Computed values

Q: What does a collision-limit estimate on PBE0-D3(BJ) give for the gas-phase reaction CaEt2 → CaEt + Et (remark: not checked against measurements)?
A: The log10 of an upper bound on the high-pressure rate constant in s⁻¹ (200 °C) is 0.0, the log10 of an upper bound on the high-pressure rate constant in s⁻¹ (300 °C) is 3.3 and the log10 of an upper bound on the high-pressure rate constant in s⁻¹ (400 °C) is 5.6.

Q: What does r²SCAN+rVV10 give for Si(100)-(2×1), with one H on each dimer atom, after adsorbing 2.5 HF per nm² (1.18 nm² cell) (remark: a rebuilt layer, which a real surface needn't reach; from a provisional projection)?
A: The mean ICOHP of the intact back bonds to Si before the modification (surface Si bonded to 1 H of the added atoms) is -5.49 eV and the mean ICOHP of the intact back bonds to Si after the modification (surface Si bonded to 1 H of the added atoms) is -5.56 eV.